[r2SCAN] Ca2GeN2 (Cmce): intraband plasma frequency = 0.79 eV, RMS Fermi velocity = 3.51 ×10⁵ m/s, bulk resistivity × electron mean free path = 300 ×10⁻¹⁶ Ω m², minimum plasma energy ħω_p = 0.27 eV, maximum Drude plasma frequency = 1.17 eV, product of bulk resistivity and mean free path (ρ_0λ) along the optimal axis = 147 ×10⁻¹⁶ Ω m²
[r2SCAN] Zr3MnAl3Ge2 (P-62m): intraband plasma frequency = 1.81 eV, RMS Fermi velocity = 2.36 ×10⁵ m/s, bulk resistivity × electron mean free path = 38.9 ×10⁻¹⁶ Ω m², minimum plasma energy ħω_p = 1.62 eV, maximum Drude plasma frequency = 2.13 eV, product of bulk resistivity and mean free path (ρ_0λ) along the optimal axis = 27.4 ×10⁻¹⁶ Ω m²
[r2SCAN] Ca5YGa6 (Immm): intraband plasma frequency = 4.65 eV, RMS Fermi velocity = 6.65 ×10⁵ m/s, bulk resistivity × electron mean free path = 16.1 ×10⁻¹⁶ Ω m², minimum plasma energy ħω_p = 4.25 eV, maximum Drude plasma frequency = 5.00 eV, product of bulk resistivity and mean free path (ρ_0λ) along the optimal axis = 14.7 ×10⁻¹⁶ Ω m²
[r2SCAN] Y6PdAu5 (Cmmm): intraband plasma frequency = 4.92 eV, RMS Fermi velocity = 6.23 ×10⁵ m/s, bulk resistivity × electron mean free path = 13.4 ×10⁻¹⁶ Ω m², minimum plasma energy ħω_p = 4.69 eV, maximum Drude plasma frequency = 5.20 eV, product of bulk resistivity and mean free path (ρ_0λ) along the optimal axis = 12.3 ×10⁻¹⁶ Ω m²
[r2SCAN] Ba3PdGa3 (Cmcm): intraband plasma frequency = 2.32 eV, RMS Fermi velocity = 3.11 ×10⁵ m/s, bulk resistivity × electron mean free path = 31.1 ×10⁻¹⁶ Ω m², minimum plasma energy ħω_p = 1.91 eV, maximum Drude plasma frequency = 2.85 eV, product of bulk resistivity and mean free path (ρ_0λ) along the optimal axis = 24.3 ×10⁻¹⁶ Ω m²
[r2SCAN] ZrVMo (Imma): intraband plasma frequency = 4.17 eV, RMS Fermi velocity = 3.46 ×10⁵ m/s, bulk resistivity × electron mean free path = 10.7 ×10⁻¹⁶ Ω m², minimum plasma energy ħω_p = 3.50 eV, maximum Drude plasma frequency = 5.19 eV, product of bulk resistivity and mean free path (ρ_0λ) along the optimal axis = 7.42 ×10⁻¹⁶ Ω m²
[r²SCAN+rVV10] Y3SiTe2 (C2/c): intraband plasma frequency = 3.37 eV, RMS Fermi velocity = 6.16 ×10⁵ m/s, bulk resistivity × electron mean free path = 27.9 ×10⁻¹⁶ Ω m², minimum plasma energy ħω_p = 3.04 eV, maximum Drude plasma frequency = 3.65 eV, product of bulk resistivity and mean free path (ρ_0λ) along the optimal axis = 23.6 ×10⁻¹⁶ Ω m²
[r2SCAN] Ta3Nb4Mo (P4/mmm): intraband plasma frequency = 7.59 eV, RMS Fermi velocity = 5.83 ×10⁵ m/s, bulk resistivity × electron mean free path = 5.30 ×10⁻¹⁶ Ω m², minimum plasma energy ħω_p = 6.87 eV, maximum Drude plasma frequency = 7.93 eV, product of bulk resistivity and mean free path (ρ_0λ) along the optimal axis = 4.77 ×10⁻¹⁶ Ω m²
[r2SCAN] YbFeGe (C2/m): intraband plasma frequency = 2.25 eV, RMS Fermi velocity = 1.88 ×10⁵ m/s, bulk resistivity × electron mean free path = 19.4 ×10⁻¹⁶ Ω m², minimum plasma energy ħω_p = 1.68 eV, maximum Drude plasma frequency = 2.89 eV, product of bulk resistivity and mean free path (ρ_0λ) along the optimal axis = 12.3 ×10⁻¹⁶ Ω m²
[r2SCAN] Co3Ir (Pmmm): intraband plasma frequency = 6.29 eV, RMS Fermi velocity = 5.01 ×10⁵ m/s, bulk resistivity × electron mean free path = 7.19 ×10⁻¹⁶ Ω m², minimum plasma energy ħω_p = 5.83 eV, maximum Drude plasma frequency = 6.69 eV, product of bulk resistivity and mean free path (ρ_0λ) along the optimal axis = 6.23 ×10⁻¹⁶ Ω m²
[r2SCAN] Ho4Rh7Ge6 (Im-3m): intraband plasma frequency = 2.80 eV, RMS Fermi velocity = 3.12 ×10⁵ m/s, bulk resistivity × electron mean free path = 21.4 ×10⁻¹⁶ Ω m²
[r2SCAN] Y2CoPd (P4/mmm): intraband plasma frequency = 4.89 eV, RMS Fermi velocity = 6.45 ×10⁵ m/s, bulk resistivity × electron mean free path = 13.7 ×10⁻¹⁶ Ω m², minimum plasma energy ħω_p = 4.61 eV, maximum Drude plasma frequency = 5.03 eV, product of bulk resistivity and mean free path (ρ_0λ) along the optimal axis = 12.7 ×10⁻¹⁶ Ω m²
[r2SCAN] Y6Ni2Te (Immm): intraband plasma frequency = 1.54 eV, RMS Fermi velocity = 1.77 ×10⁵ m/s, bulk resistivity × electron mean free path = 39.5 ×10⁻¹⁶ Ω m², minimum plasma energy ħω_p = 1.27 eV, maximum Drude plasma frequency = 1.68 eV, product of bulk resistivity and mean free path (ρ_0λ) along the optimal axis = 33.8 ×10⁻¹⁶ Ω m²
[r2SCAN] La12Cu5Bi (Immm): intraband plasma frequency = 1.69 eV, RMS Fermi velocity = 2.00 ×10⁵ m/s, bulk resistivity × electron mean free path = 36.9 ×10⁻¹⁶ Ω m², minimum plasma energy ħω_p = 1.65 eV, maximum Drude plasma frequency = 1.75 eV, product of bulk resistivity and mean free path (ρ_0λ) along the optimal axis = 35.8 ×10⁻¹⁶ Ω m²
[r²SCAN+rVV10] CaSn2Bi2 (R-3m): intraband plasma frequency = 1.20 eV, RMS Fermi velocity = 5.11 ×10⁵ m/s, bulk resistivity × electron mean free path = 185 ×10⁻¹⁶ Ω m², minimum plasma energy ħω_p = 0.88 eV, maximum Drude plasma frequency = 1.33 eV, product of bulk resistivity and mean free path (ρ_0λ) along the optimal axis = 160 ×10⁻¹⁶ Ω m²
[r2SCAN] Ba2GaGe (Amm2): intraband plasma frequency = 1.88 eV, RMS Fermi velocity = 3.46 ×10⁵ m/s, bulk resistivity × electron mean free path = 52.3 ×10⁻¹⁶ Ω m², minimum plasma energy ħω_p = 0.82 eV, maximum Drude plasma frequency = 2.25 eV, product of bulk resistivity and mean free path (ρ_0λ) along the optimal axis = 38.0 ×10⁻¹⁶ Ω m²
[r2SCAN] Ca3PtZn3 (C2/m): intraband plasma frequency = 3.49 eV, RMS Fermi velocity = 4.52 ×10⁵ m/s, bulk resistivity × electron mean free path = 20.6 ×10⁻¹⁶ Ω m², minimum plasma energy ħω_p = 2.78 eV, maximum Drude plasma frequency = 4.05 eV, product of bulk resistivity and mean free path (ρ_0λ) along the optimal axis = 16.0 ×10⁻¹⁶ Ω m²
[r2SCAN] Nb6Zn6N (Fd-3m): intraband plasma frequency = 2.28 eV, RMS Fermi velocity = 2.98 ×10⁵ m/s, bulk resistivity × electron mean free path = 29.0 ×10⁻¹⁶ Ω m²
[r²SCAN+rVV10] CoGa2Se4 (P-3m1): intraband plasma frequency = 1.48 eV, RMS Fermi velocity = 3.33 ×10⁵ m/s, bulk resistivity × electron mean free path = 77.7 ×10⁻¹⁶ Ω m², minimum plasma energy ħω_p = 0.45 eV, maximum Drude plasma frequency = 1.78 eV, product of bulk resistivity and mean free path (ρ_0λ) along the optimal axis = 53.4 ×10⁻¹⁶ Ω m²
[r2SCAN] Sc2Rh3Si5 (Ibam): intraband plasma frequency = 2.56 eV, RMS Fermi velocity = 3.34 ×10⁵ m/s, bulk resistivity × electron mean free path = 27.3 ×10⁻¹⁶ Ω m², minimum plasma energy ħω_p = 2.23 eV, maximum Drude plasma frequency = 2.80 eV, product of bulk resistivity and mean free path (ρ_0λ) along the optimal axis = 22.5 ×10⁻¹⁶ Ω m²
[r2SCAN] Nb3VS6 (P6322): intraband plasma frequency = 0.45 eV, RMS Fermi velocity = 2.14 ×10⁵ m/s, bulk resistivity × electron mean free path = 778 ×10⁻¹⁶ Ω m², minimum plasma energy ħω_p = 0.42 eV, maximum Drude plasma frequency = 0.49 eV, product of bulk resistivity and mean free path (ρ_0λ) along the optimal axis = 642 ×10⁻¹⁶ Ω m²
[r2SCAN] Sc2MgPd3 (P-3m1): intraband plasma frequency = 5.12 eV, RMS Fermi velocity = 5.78 ×10⁵ m/s, bulk resistivity × electron mean free path = 11.5 ×10⁻¹⁶ Ω m²
[r2SCAN] La3GaAl3 (C2/m): intraband plasma frequency = 1.56 eV, RMS Fermi velocity = 2.24 ×10⁵ m/s, bulk resistivity × electron mean free path = 49.6 ×10⁻¹⁶ Ω m², minimum plasma energy ħω_p = 1.41 eV, maximum Drude plasma frequency = 1.75 eV, product of bulk resistivity and mean free path (ρ_0λ) along the optimal axis = 41.9 ×10⁻¹⁶ Ω m²
[r2SCAN] Pd3Pt4Sb (I4/mmm): intraband plasma frequency = 3.11 eV, RMS Fermi velocity = 2.14 ×10⁵ m/s, bulk resistivity × electron mean free path = 13.8 ×10⁻¹⁶ Ω m², minimum plasma energy ħω_p = 2.87 eV, maximum Drude plasma frequency = 3.22 eV, product of bulk resistivity and mean free path (ρ_0λ) along the optimal axis = 12.6 ×10⁻¹⁶ Ω m²